Computed values

vdW-DF gives tetragonal SrMoO$_{4}$ (space group I4/mcm, no. 140) (remark: doubtful) a hole mass (harmonic mean over directions) of 1.733 m_e. rev-vdW-DF2 gives trigonal La$_{2}$GeBr$_{2}$ (space group P-3m1, no. 164) (shear strain of +3.38% between the [1-100] and [11-20] directions) (remark: doubtful: the gap is so narrow that the bands may be inverted) a hole mass (harmonic mean over directions) of 0.891 m_e. LDA gives rhombohedral As$_{2}$O$_{3}$ (space group R3m, no. 160) (uniaxial [1-100] strain of -1%) (remark: doubtful: it relaxed to a cell whose proportions differ from the given one's by over 8%) a hole mass (harmonic mean over directions) of 0.658 m_e, an energy relative to the unstrained cell of 0.655 meV/atom and a uniaxial stress, positive in tension of -1.281 GPa. vdW-DF-cx predicts that Mg2HgZnS4 (space group R3m) has a hole mass (harmonic mean over directions) of 0.401 m_e. In experiments on unstrained ZnSe (zincblende, F-43m), the hole mass is 0.6 m_e (300 K). GLLB-SC gives 2H-ZnSe (uniaxial [1-100] strain of -2.25%) a hole mass (harmonic mean over directions) of 0.342 m_e. SCAN gives tetragonal KLaSn$_{2}$O$_{6}$ (space group P4/mmm, no. 123) (uniaxial [100] strain of -1.2%) (remark: doubtful) a hole mass (harmonic mean over directions) of 2.380 m_e. PBEsol+D3(BJ) predicts that triclinic C$_{4}$H$_{12}$F$_{4}$O$_{2}$Se$_{2}$Sn$_{2}$ (space group P-1, no. 2) (remark: doubtful: the cell may not be fully relaxed) has a hole mass (harmonic mean over directions) of 2.529 m_e. GLLB-SC predicts that Th3P4-type Hf$_{3}$N$_{4}$ (uniaxial [111] strain of -2.4%) has a hole mass (harmonic mean over directions) of 0.618 m_e. PBEsol predicts that rhombohedral CrGaB$_{2}$O$_{6}$ (space group R-3, no. 148) (uniaxial [0001] strain of +0.75%) (remark: doubtful) has a hole mass (harmonic mean over directions) of 3.966 m_e. LDA gives orthorhombic AgC$_{6}$F$_{5}$ (space group Cmcm, no. 63) (shear strain of +1.12% between the [001] and [100] directions) a hole mass (harmonic mean over directions) of 1.052 m_e. PBEsol gives CsMg2Cd2As3 (space group P4mm) a hole mass (harmonic mean over directions) of 0.332 m_e, a shear modulus (Hill average) of 18.10 GPa, a Young's modulus (Hill average) of 45.12 GPa, an energy relative to the P-4m2 structure of 14.06 meV/atom and a Poisson's ratio (Hill average) of 0.246. r2SCAN+D3(BJ) predicts that orthorhombic Sb$_{2}$Se$_{3}$ (shear strain of +3% between the [001] and [010] directions) has a hole mass (harmonic mean over directions) of 0.555 m_e, an energy relative to the unstrained cell of 1.942 meV/atom and a shear stress of 0.747 GPa. r2SCAN+D3(BJ) predicts that monoclinic C$_{4}$HN$_{5}$ (space group P2$_{1}$/c, no. 14) (+2.4% equibiaxial strain in (010)) (remark: doubtful) has a hole mass (harmonic mean over directions) of 6.689 m_e. PBEsol gives trigonal SrVAsO$_{6}$ (space group P312, no. 149) (remark: doubtful) a hole mass (harmonic mean over directions) of 5.633 m_e. r2SCAN predicts that rhombohedral CdTlN$_{3}$O$_{6}$ (space group R3, no. 146) (remark: doubtful) has a hole mass (harmonic mean over directions) of 1.528 m_e. PBEsol predicts that tetragonal RbF$_{5}$ (space group I4$_{1}$/amd, no. 141) has a hole mass (harmonic mean over directions) of 0.812 m_e. LDA gives monoclinic C$_{5}$H$_{8}$Te$_{3}$ (space group C2/c, no. 15) a hole mass (harmonic mean over directions) of 1.405 m_e. TASK predicts that orthorhombic Sb$_{2}$SeO$_{6}$ (space group Ccce, no. 68) has a hole mass (harmonic mean over directions) of 1.347 m_e and a median energy of the optical transitions of 7.240 eV. r2SCAN predicts that rhombohedral MgCd$_{2}$Zn$_{4}$Te$_{7}$ (space group R3m, no. 160) (+0.75% equibiaxial strain in (0001)) has a hole mass (harmonic mean over directions) of 0.310 m_e, an energy relative to the unstrained cell of 0.832 meV/atom and a mean in-plane stress, positive in tension of 0.625 GPa. r2SCAN predicts that Pb5SnTe6 (space group C2/m) has a hole mass (harmonic mean over directions) of 0.116 m_e. r2SCAN gives monoclinic Sr$_{3}$CoC$_{3}$P$_{2}$N (space group Pm, no. 6) (remark: doubtful) a hole mass (harmonic mean over directions) of 0.744 m_e. PBEsol gives rhombohedral LiVSe$_{2}$ (space group R3m, no. 160) a hole mass (harmonic mean over directions) of 1.274 m_e, a shear modulus (Hill average) of 48.58 GPa, a Young's modulus (Hill average) of 118.3 GPa, an elastic constant C11 of 158.1 GPa and an elastic constant C12 of 39.46 GPa. MS2 gives trigonal Rb$_{6}$OSe$_{2}$ (space group P-3m1, no. 164) (remark: doubtful) a hole mass (harmonic mean over directions) of 2.500 m_e. r2SCAN predicts that ordered In0.2Ga0.2Al0.6P (space group R3m, no. 160) has a hole mass (harmonic mean over directions) of 0.361 m_e.